{"compound": "Tl2MnCoBr6", "space_group": "P-3m1, trigonal", "system": "biaxially strained by +2.25% in the (0001) plane, cell otherwise fixed", "method": "DFT-PBE", "DOS within ~0.2 eV of EF [states/eV per atom]": 0.683, "largest atomic spin magnetic moment [Bohr magnetons]": 4.255, "E_strained − E_unstrained [meV atom⁻¹]": 2.087, "mean biaxial stress (tension positive) [GPa]": 0.494}
{"compound": "cubic SrVO3", "space_group": "Pm-3m", "system": "-1.5% biaxial strain in the (110) plane", "method": "DFT-PBE", "DOS within ~0.2 eV of EF [states/eV per atom]": 0.333, "mean biaxial stress (tension positive) [GPa]": -5.753}
{"compound": "TiMoVN3", "space_group": "Imm2", "system": "at 9 GPa", "method": "DFT (LDA)", "DOS within ~0.2 eV of EF [states/eV per atom]": 0.614}
{"compound": "Rb2HgCrF6", "space_group": "Fm-3m, cubic", "method": "DFT-PBE", "DOS within ~0.2 eV of EF [states/eV per atom]": 0.896, "c11 [GPa]": 27.93, "c12 [GPa]": -3.93, "c44 [GPa]": -2.81, "largest atomic spin magnetic moment [Bohr magnetons]": 2.170}
{"compound": "Hf2Ta3C5", "space_group": "C2/m, monoclinic", "system": "ε_[010] = -3%, uniaxial", "method": "DFT-PBE", "DOS within ~0.2 eV of EF [states/eV per atom]": 0.274, "uniaxial stress (tension positive) [GPa]": -21.15}
{"compound": "HfTiVN3", "space_group": "P3m1, trigonal", "system": "biaxially strained by +1.6% in the (10-10) plane, cell otherwise fixed", "method": "WC", "DOS within ~0.2 eV of EF [states/eV per atom]": 0.516}
{"compound": "Mo3Fe3AlGe", "space_group": "Pm, monoclinic", "method": "DFT-PBEsol", "DOS within ~0.2 eV of EF [states/eV per atom]": 0.827, "spin polarisation near the Fermi level [%]": -4.14, "largest atomic spin magnetic moment [Bohr magnetons]": 2.157}
{"compound": "MoReP2Cl2", "space_group": "P-6m2, hexagonal", "system": "1 GPa", "method": "PBE+D3(BJ)", "DOS within ~0.2 eV of EF [states/eV per atom]": 0.835}